DFT results

OZn, Li interstitial defect adjacent to Mg substituting for Zn by hybrid DFT (HSE06) → binding energy (positive if they attract) (Fermi level at the valence band's top) 0.01 eV, binding energy (positive if they attract) (Fermi level at mid-gap) 0.01 eV, binding energy (positive if they attract) (Fermi level at the conduction band's bottom) 0.01 eV, binding energy (positive if they attract) (between neutral defects) 0.01 eV
quartz (O2Si) (P3_221, No. 154), Na interstitial defect adjacent to Al substituting for Si by hybrid DFT (HSE06) → binding energy (positive if they attract) (Al_Si(0) + Na_i(+1) → Al_Si–Na_i(+1)) 0.35 eV, binding energy (positive if they attract) (Al_Si(-1) + Na_i(+1) → Al_Si–Na_i(0)) 1.22 eV
B2O5Sr2 (P2_1/c, No. 14) by DFT (r2SCAN) → energy of formation -3.03 eV/atom
BaO7Si2Zn2 (Cmcm, No. 63) by DFT (r2SCAN) → energy above hull 0.0 meV/atom, cohesive energy 5.53 eV/atom, density 4.31 g/cm³